Computed values

## Ba2SrTi3O9 (space group Cmmm)
PBEsol results
mean electron mass: 0.55 electron masses

## thortveitite (Sc$_{2}$Si$_{2}$O$_{7}$), (001) biaxial strain, ε = +2%
PBEsol results
remark: doubtful: the differences between the cells may be largely numerical noise or rounding
mean electron mass: 2.04 electron masses

## SrCaZr$_{2}$O$_{6}$ (space group P4/mmm)
PBE results
mean electron mass: 0.51 electron masses

## CsPbI3 (space group Pm-3m)
LDA (VWN) results
mean electron mass: 0.15 electron masses

## KNaMg2As2 (space group P4mm), +3% biaxial strain in the (100) plane
PBE results
mean electron mass: 0.11 electron masses

## InAgZr2O6 (space group I-42m)
r2SCAN results
mean electron mass: 0.33 electron masses

## CdZnAl$_{4}$O$_{8}$ (space group F$\bar{4}$3m), +4.5% uniaxial strain parallel to [110]
PBE results
mean electron mass: 0.31 electron masses

## CuTe2Cl (space group P21/c)
PBE+D3(BJ) results
mean electron mass: 0.59 electron masses

## Al4Te2SeS (space group Pm)
LDA results
mean electron mass: 0.49 electron masses

## SiGe$_{3}$O$_{8}$ (space group C2)
r2SCAN results
mean electron mass: 0.49 electron masses

## CdZnTe$_{2}$ (space group P$\bar{4}$m2), +2.4% biaxial strain in (110), no Poisson relaxation
PBEsol results
mean electron mass: 0.06 electron masses

## Sb$_{2}$Se$_{3}$ (space group Pnma), +1.5% strain along the [010] axis, no transverse cell relaxation
LDA results
remark: doubtful
mean electron mass: 0.24 electron masses
lab value: unstrained Sb2Se3 (Pnma): electron mass = 2.2 m_e